At the HSE06 level, a sheet of HfZrS6 (remark: doubtful) shows a CBM depth below vacuum of 4.6 eV. According to r2SCAN, a neutral missing oxygen atom (next to 1 Co and 2 Mn) in a sheet of Co1 Mn2 O6 (simulation box of 27 atoms) (remark: not the ground state; doubtful) has a CBM depth below vacuum of 7.2 eV. At the r2SCAN level, the (010) surface of CdHg2S3 (Cc) (6.2 Å film) shows a CBM depth below vacuum of 4.4 eV. According to LDA, Hg1 S1 Se2 Zn2 (100) (No. 119) (d_slab = 8.0 Å) has a CBM depth below vacuum of 4.7 eV.